(10-10)-oriented Dy2Mn12P7 surface (P-6, #174); r²SCAN (remark: on the Mn2P side of (10−10), with the saddle 0.35 eV below the gas); DFT-r2SCAN reaction barrier for NH3 dissociation starting from the free molecule and clean surface: 0.00 eV
(111)-oriented Ta3CoAl2C surface (Fd-3m, #227); r²SCAN (remark: on the Ta side of (111), with the saddle 0.69 eV below the gas); DFT-r2SCAN reaction barrier for NH3 dissociation starting from the free molecule and clean surface: 0.00 eV
(001)-oriented GdC2 surface (I4/mmm, #139); r²SCAN (remark: on (001), N next to Gd, H to C); DFT-r2SCAN reaction barrier for NH3 dissociation starting from the free molecule and clean surface: 0.45 eV; E_a(NH3* dissociation, r2SCAN): 1.20 eV; DFT-r2SCAN transition-state energy for bond cleavage in NH3: 0.45 eV; E_FS(NH3 dissociation, adjacent fragments, r²SCAN): 0.38 eV
(10-12)-oriented Th5Pb3 surface (P63/mcm, #193); r²SCAN (remark: on (10−12), with the saddle 0.37 eV below the gas); DFT-r2SCAN reaction barrier for NH3 dissociation starting from the free molecule and clean surface: 0.00 eV
(0001)-oriented Nb3VS6 surface (P6322, #182); r²SCAN (remark: on (0001), with the saddle 0.48 eV below the gas); DFT-r2SCAN reaction barrier for NH3 dissociation starting from the free molecule and clean surface: 0.00 eV
Sc2Co12P7 (P-6), (12-31) surface; r²SCAN (remark: on the CoP2 side of (12−31), with the saddle 0.47 eV below the gas); DFT-r2SCAN reaction barrier for NH3 dissociation starting from the free molecule and clean surface: 0.00 eV
(0001)-oriented Li3AgZn surface (R3m, #160); r²SCAN (remark: on the second side of (0001), next to Li); DFT-r2SCAN reaction barrier for NH3 dissociation starting from the free molecule and clean surface: 0.21 eV; E_a(NH3* dissociation, r2SCAN): 0.92 eV; DFT-r2SCAN transition-state energy for bond cleavage in NH3: 0.208 eV
(101)-oriented CaMgGe surface (Pnma, #62); r²SCAN (remark: on (101), with the saddle 0.16 eV below the gas); DFT-r2SCAN reaction barrier for NH3 dissociation starting from the free molecule and clean surface: 0.00 eV
(10-1)-oriented Hf2ZrC2 surface (C2/m, #12); r²SCAN (remark: on (10−1), with the saddle 0.39 eV below the gas); DFT-r2SCAN reaction barrier for NH3 dissociation starting from the free molecule and clean surface: 0.00 eV
(001)-oriented ZrIn3 surface (I4/mmm, #139); r²SCAN (remark: on the ZrIn side of (001), N next to Zr, H to In and Zr); DFT-r2SCAN reaction barrier for NH3 dissociation starting from the free molecule and clean surface: 0.44 eV; E_a(NH3* dissociation, r2SCAN): 1.52 eV; DFT-r2SCAN transition-state energy for bond cleavage in NH3: 0.444 eV
(010)-oriented CaNiGa2 surface (Cmcm, #63); r²SCAN (remark: on (010), N next to Ca, H to Ca and Ga); DFT-r2SCAN reaction barrier for NH3 dissociation starting from the free molecule and clean surface: 0.09 eV; E_a(NH3* dissociation, r2SCAN): 0.91 eV; DFT-r2SCAN transition-state energy for bond cleavage in NH3: 0.089 eV; E_FS(NH3 dissociation, adjacent fragments, r²SCAN): -1.17 eV
(011)-oriented NaBa3O surface (Amm2, #38); r²SCAN (remark: on the Ba side of (011), with the saddle 0.03 eV below the gas); DFT-r2SCAN reaction barrier for NH3 dissociation starting from the free molecule and clean surface: 0.00 eV
(001)-oriented LaGe surface (Pnma, #62); r²SCAN (remark: on (001), with the saddle 0.22 eV below the gas); DFT-r2SCAN reaction barrier for NH3 dissociation starting from the free molecule and clean surface: 0.00 eV
(0001)-oriented HoNbB4 surface (P6/mmm, #191); r²SCAN (remark: on (0001), with the saddle 0.40 eV below the gas); DFT-r2SCAN reaction barrier for NH3 dissociation starting from the free molecule and clean surface: 0.00 eV
(130)-oriented Hf2ZrAs surface (Cmcm, #63); r²SCAN (remark: on (130), with the saddle 0.60 eV below the gas); DFT-r2SCAN reaction barrier for NH3 dissociation starting from the free molecule and clean surface: 0.00 eV
(210)-oriented ZrMnSi surface (Pnma, #62); r²SCAN (remark: on (210), with the saddle 0.02 eV below the gas); DFT-r2SCAN reaction barrier for NH3 dissociation starting from the free molecule and clean surface: 0.00 eV
(10-12)-oriented CaLaNi2Si2 surface (P-3m1, #164); r²SCAN (remark: on (10−12), with the saddle 0.14 eV below the gas); DFT-r2SCAN reaction barrier for NH3 dissociation starting from the free molecule and clean surface: 0.00 eV
(012)-oriented InAlBiAs surface (I212121, #24); r²SCAN (remark: on (012), with the saddle 0.31 eV below the gas); DFT-r2SCAN reaction barrier for NH3 dissociation starting from the free molecule and clean surface: 0.00 eV
Sc5ZrN4 (C2/m), (100) surface; r²SCAN (remark: on (100), with the saddle 0.13 eV below the gas); DFT-r2SCAN reaction barrier for NH3 dissociation starting from the free molecule and clean surface: 0.00 eV
(01-18)-oriented Zr3NbC2N2 surface (R-3m, #166); r²SCAN (remark: on (01−18), with the saddle 0.26 eV below the gas); DFT-r2SCAN reaction barrier for NH3 dissociation starting from the free molecule and clean surface: 0.00 eV
ZrZn (Pm-3m), (100) surface; r²SCAN (remark: on the Zr side of (100), with the saddle 0.83 eV below the gas); DFT-r2SCAN reaction barrier for NH3 dissociation starting from the free molecule and clean surface: 0.00 eV
(010)-oriented Ba7In3O2 surface (Cmmm, #65); r²SCAN (remark: on the Ba2O side of (010), with the saddle 0.17 eV below the gas); DFT-r2SCAN reaction barrier for NH3 dissociation starting from the free molecule and clean surface: 0.00 eV
BaCu2Ga3 (Cmcm), (100) surface; r²SCAN (remark: on the BaGa side of (100), N next to Ba, H to Ba and Ga); DFT-r2SCAN reaction barrier for NH3 dissociation starting from the free molecule and clean surface: 0.08 eV; E_a(NH3* dissociation, r2SCAN): 0.67 eV; DFT-r2SCAN transition-state energy for bond cleavage in NH3: 0.077 eV; E_FS(NH3 dissociation, adjacent fragments, r²SCAN): -1.13 eV
Zr3O (P6322), (0001) surface; r²SCAN (remark: on the Zr side of (0001), with the saddle 0.66 eV below the gas); DFT-r2SCAN reaction barrier for NH3 dissociation starting from the free molecule and clean surface: 0.00 eV